When a V(Hf)^{0} center (6-fold site) in Co3 Ga1 Hf3 [Cmcm] (42-atom host supercell, chemical potentials taken from the elemental phases) is calculated with MACE-MPA-0 (machine-learned potential), the formation energy is 3.3 eV.